First-principles data

| Crystal | Space group | System | Functional | Atomic volume [Å³ per atom] |
|---|---|---|---|---|
| Bi2MnAlO6 | #123 | pressure: 8 GPa | PBEsol | 10.5 |